When Cd substituting for Si (site 1 of 8) in 24R-SiC in R3m (12.5% Cd) is calculated with r2SCAN, the computed gap between filled and empty levels is 0.000 eV.
When a neutral P vacancy (next to 1 Al and 3 Ga) in Ga4AlP3Sb2 in Cm (30-atom cell) is calculated with r2SCAN, the computed gap between filled and empty levels is 0.000 eV.
We ran WC on a neutral vacancy on the phosphorus sublattice (site 2 of 4) in monoclinic Ga$_3$Al$_3$N$_2$P$_4$ in Pm (24-atom host supercell) and found that its computed gap between filled and empty levels is 0.000 eV.
We ran LDA on monoclinic CdZn$_2$O$_3$ in Pm and found that its computed gap between filled and empty levels is 0.105 eV.